Simulation summary

- atomic S on the TiN(100) surface, 1.4 S atoms/nm², most stable site: RPBE on rescaled rev-vdW-DF2 geometries (remark: the same calculation in rev-vdW-DF2 missed its lab check on pure metals) adsorption energy (S taken from gaseous H2S minus H2, negative if exothermic) -0.38 eV
- clean AlAs(001)-c(4×4)β, reaction InCl(g) → InCl* (adsorption of a growth species), 1.28 nm² cell: HSE06-D3(BJ)//r2SCAN+rVV10 (remark: not checked against measurements; a bond of the slab itself opens) adsorption energy (negative if bound) -1.26 eV
- clean InSb (110), reaction As4(g) → As4* (adsorption of a growth species), 1.80 nm² simulation cell: rev-vdW-DF2//r2SCAN+rVV10 (remark: not checked against measurements) adsorption energy (negative if bound) -0.74 eV
- one NH3 molecule on a free-standing h-BN sheet one atomic layer thick with a hole made by removing 16 atoms in four pyrene-fused rings, its 10 edge atoms each bearing a single H, relaxed defect has inequivalent sides, one taken as the top: r2SCAN+rVV10 (remark: r2SCAN+rVV10 missed its lab check on the few such cases measured) adsorption energy (in its physisorption well on the way out below, negative if bound) -0.330 eV, adsorption energy (in its physisorption well on the upper side on the way in, negative if bound) -0.320 eV, barrier to pass through the sheet from its deepest physisorption well 0.031 eV